First-principles data

PBEsol run on Rb2WClI3Br2 (space group Cm, No. 8) (remark: doubtful: the cell and its end members may not have kept one structure) finished: mixing energy relative to Rb2WClBr5 and Rb2WClI5 in the I4mm structure = 3.410 meV atom⁻¹